LaLuCu2O2S2 (P4mm); SevenNet-0 (machine-learned potential); single-crystal elastic constant C11 162.6 GPa; single-crystal elastic constant C12 58.35 GPa; single-crystal elastic constant C13 64.54 GPa; single-crystal elastic constant C33 134.3 GPa; single-crystal elastic constant C44 -1.80 GPa
Br (R-3m); rVV10 (remark: doubtful: two programs disagree under rVV10); calculated band gap 0.00 eV
As4CdGe2Mg (I-4); DFT-PBEsol; ΔH_f -0.14 eV atom⁻¹
intermetallic ScZrV2Bi2 (I4mm), on the lattice of ScZrV2Sb2; DFT-PBEsol; min. optical phonon freq. at Γ (imag. as negative) 78.11 1/cm
GeLa4Ru4Si3 (I4mm), at 1.5 GPa; PET-MAD-S 1.6 (machine-learned potential) (remark: without LO-TO splitting); top zone-centre optical mode 327 1/cm
W3Fe (Fm-3m); SevenNet-l3i5 (machine-learned potential) (remark: not the ground state; without LO-TO splitting); top zone-centre optical mode 157 1/cm
yttrium nickel lithium silicide (YNiLiSi2) (I-4m2); DFT-PBEsol; bulk elastic modulus 108 GPa
BaSrGe2O6 (Fm-3m); SCAN; ΔH_f -2.42 eV atom⁻¹
strontium calcium oxide (SrCa5O6) (C2/m), -0.5% biaxial strain in the (001) plane; HISS; calculated lowest direct band-gap energy E_dir 6.339 eV
cubic Laves phase Co2Yb, +2% biaxial strain in the (001) plane; PBEsol+SOC (remark: 4f moments left out); net magnetic moment μ 0.82 Bohr magnetons per atom
intermetallic Mg4IrPtAl2 (P-6m2); PET-OMat-S (machine-learned potential) (remark: without LO-TO splitting); top zone-centre optical mode 342 1/cm
silver zinc indium oxide (AgZn2InO4) (I-42m), -1% uniaxial strain along [110]; DFT-r2SCAN; mean transverse normal strain 0.363 %